DFT results

Task: estimate the HSE06 ΔSCF on r²SCAN+rVV10 geometries result for a surface O atom (bonded to Hf, and to Si of the adsorbate; accepting an H bond from O; level with the adsorbate-free surface's top heavy atom) beside the adsorbed product of the step O-SiH2(NEt2)* + H2O → O-SiH2(OH)* + HNEt2 (earlier: SiH2(NEt2)2 binds at O-H and loses NEt2 as HNEt2) on hydroxylated monoclinic HfO2(-111), with 2.3 terminal OH and 2.3 bridging OH per nm² (coverage 0.76 per nm²) (remark: its lab check passed, but had no case like this; the product may have lower forms).
Answer: O 1s binding energy (referenced to the vacuum level of the adsorbate-free surface, calibrated to one measured line) 535.28 eV and O 1s binding energy shift relative to the substrate peak 0.09 eV